Computed values

1. CaAu4Zn2 in I4/mmm, tetragonal: r2SCAN meta-GGA unscreened plasma energy of free electrons 5.85 eV, plasmonic quality −ε1/ε2 at 633 nm 0.72, sunlight absorbed by an opaque piece 30 %, daylight through a 10 nm film 24 %, width of hyperbolic range 0.00 eV, mean interband ε2 from 800 to 2500 nm 31
2. La4As3S in Cmmm, orthorhombic: r2SCAN+rVV10 unscreened plasma energy of free electrons 3.33 eV, lowest plasmon 1.05 eV, width of clear window above plasmon 0.38 eV, sunlight absorbed by an opaque piece 67 %, daylight through a 10 nm film 49 %, width of hyperbolic range 0.00 eV
3. CsCl-type TmCd in Pm-3m: r2SCAN meta-GGA unscreened plasma energy of free electrons 4.79 eV, lowest plasmon 12.64 eV, plasmonic quality −ε1/ε2 at 633 nm 0.05, sunlight absorbed by an opaque piece 46 %, daylight through a 10 nm film 29 %, mean interband ε2 from 800 to 2500 nm 13
4. La7In3N2 in Cmmm, orthorhombic: r2SCAN meta-GGA unscreened plasma energy of free electrons 2.76 eV, least unscreened plasma energy over polarisations 2.25 eV, lowest plasmon 11.18 eV, plasmonic quality −ε1/ε2 at 633 nm 0.29, sunlight absorbed by an opaque piece 44 %, daylight through a 10 nm film 30 %